Calculated properties

r²SCAN+rVV10 gives bis(cyclopentadienyl)ruthenium adsorbed on bare Co(0001) (0.84 nm² cell) (remark: crowded by its periodic images; the adsorbed molecule has a nearly broken bond) a shortest distance from the molecule's Ru to the surface's Co of 2.44 Å, a shortest distance from the molecule's C to the surface's Co of 2.06 Å, an elongation of the molecule's most stretched Ru-C bond on adsorption of 114 % and a net Bader charge of the adsorbed molecule of -0.72 e.